When ordered WS0.25Se1.75 [Pm] (-1% isotropic strain within the (001) plane) is calculated with PBE+D3(BJ), the maximum distance from W to its first-shell neighbors is 2.537 angstrom and the strain component in the direction normal to (001) is 0.393 %.
We ran r²SCAN on Zn5SeTe4 [R3m] and found that its hole eff. mass (directional harmonic avg.) is 0.247 m_e.
We ran GGA-PBE on CNNbTa [Cm] (4.5 GPa) and found that its DOS within ~0.2 eV of EF is 0.514 states/eV per atom and its Fermi-surface average of vF is 3.404 10⁵ m/s.
We ran PBE0@PBE on a sheet of ordered W0.5Mo0.5Se2 and found that its EA is 3.1 eV.